{"formula": "W3Sn intermetallic", "sg": "Pm-3n", "xc": "GGA-PBEsol", "bulk modulus [GPa]": 263}
{"formula": "Co2PtCu4", "sg": "Imm2", "xc": "r²SCAN", "energy of formation [eV per atom]": 0.05}
{"formula": "Ta4VW5 intermetallic", "sg": "P4/mmm", "xc": "r²SCAN", "density [g/cm³]": 17.23, "mean distance to the nearest neighbour [Å]": 2.758, "lattice constant a [Å]": 3.199, "lattice constant c [Å]": 15.96, "mean distance from the V site to its 8 nearest neighbours [Å]": 2.706}
{"formula": "Li2CdGeSe2Te2", "sg": "Fmm2", "xc": "PET-OMAD-S (machine-learned potential)", "energy of formation [eV per atom]": -0.58}